Computed values

| Compound | Symmetry | Theory | Result |
|---|---|---|---|
| V2CuSn | C2/m | r2SCAN | largest atomic moment 1.88 μB; magnetisation 0.00 T; size of the spin polarisation at Fermi level 0.00 % |
| orthorhombic ZrMnSi2 | Immm | r2SCAN | largest atomic moment 2.45 μB; magnetisation 0.00 T; size of the spin polarisation at Fermi level 0.00 %; lead of parallel spins over the best other order -40 meV per magnetic atom |